compound & symmetry & case & method & result \\
\hline
PbZn$_{3}$S$_{3}$Te & P3m1, No. 156 & keeping the HgZn$_{3}$S$_{3}$Te lattice & BEEF-vdW & theoretical band gap E$_{g}$ 0.89 eV \\
BaRhZn$_{2}$ & R3m, No. 160 & - & PET-MAD-S 1.6 (machine-learned potential) & lowest zone-center optical phonon frequency (negative if imaginary) 52.19 cm⁻¹ \\
Co$_{3}$NiV$_{2}$Si$_{6}$ & Fmm2, No. 42 & - & DFT (PBEsol) & E$_{form}$ -0.54 eV atom⁻¹ \\
TiIr$_{2}$In & P4/mmm, No. 123 & - & PET-OMat-S (machine-learned potential) & atomic volume 16.1 Å³ per atom \\